First-principles data

crystal; space group; system; theory; remark; result
silver antimony selenide; P3m1; at 6 GPa; r2SCAN; -; theoretical minimum vertical band gap 0.567 eV
CrFeCN; P3m1; -2.4% biaxial strain parallel to (0001), zero out-of-plane strain; PBEsol; -; net magnetization 0.50 Bohr magnetons per atom
ordered Mg0.2Zn0.8O; R3m; +1% (0001) biaxial strain; LDA; -; average electron effective mass 0.16 m_0
CuNbO3; R-3c; -2.4% [1-100] uniaxial strain; LDA; -; "orientationally averaged effective hole mass (harmonic average) 1.685 m_0; ΔE vs. the undeformed cell 1.584 meV atom⁻¹; longitudinal stress in uniaxial tension (+) or compression (−) -2.227 GPa"
Pb3Ge; C2/m; -; SevenNet-0 (machine-learned potential); without LO-TO splitting; highest-frequency Γ mode without LO–TO splitting 141 1/cm
wurtzite cadmium selenide; P6_3mc; +3% [11-20] uniaxial strain; Stillinger-Weber (force field); without LO-TO splitting; highest-frequency Γ mode without LO–TO splitting 257 1/cm
IrPdGe2; Pmc21; -; PBE; -; near-Fermi-level density of states (DOS, window half-width ≈ 0.2 eV) 0.192 states/eV per atom
SnPb4SSe4; C2/m; -; GLLB-SC; doubtful; orientationally averaged effective hole mass (harmonic average) 0.110 m_0
Ba3ZrTi2O9; P4/mmm; +4.5% shear strain between [100] and [001]; PBE; -; average electron effective mass 0.62 m_0
AgIn; P-6m2; uniaxial strain ∥ [11-20]: +2.25%, transverse dimensions constant; PBE; without LO-TO splitting; highest-frequency Γ mode without LO–TO splitting 134 1/cm
TiWO5; I4mm; at 10 GPa; PBE; -; "lattice parameter a 5.140 Å; c-axis lattice parameter 8.724 Å; calculated density 4.492 g cm⁻³; average nearest-neighbor distance ⟨d_NN⟩ 1.827 Å; average of the 5 shortest interatomic distances from the Ti site 1.853 Å"
NbRuCoAl; P4mm; -; r2SCAN; -; atomic volume 13.8 Å^3/atom